A zirconium substitutional on niobium (site 1 of 2) in AlC2Nb4Zn (space group P-6m2) (on 1 of 16 sublattice sites) was studied in r²SCAN, where its substitution energy equals -0.40 eV.

PtTi2V (space group Ama2) was studied in r²SCAN, where its volume equals 15.0 Å³/atom.

The (100) surface of MgPt2In (space group I4/mmm) (8.3 Å film) was studied in GGA-PBEsol, where its surface energy equals 1.35 J/m2.

the trimagnesium dibismuthide (0001) surface (space group R-3c) (film thickness 17.2 Å) was studied in WC, where its electron affinity equals 4.72 eV.